DFT results

## HfO2:Sn (6.25 cat%) in the monoclinic P21/c phase, clamped to the polar phase's (001) plane at 0% biaxial strain, in its own lowest orientation, one quasi-random Hf30Sn2O64 cell
r2SCAN+rVV10 results
effective coordination number of Sn: 6.6
mean bond length of Sn: 2.115 Å
effective coordination number of Hf: 6.7
mean bond length of Hf: 2.126 Å
effective coordination number of O: 3.4
mean bond length of O: 2.125 Å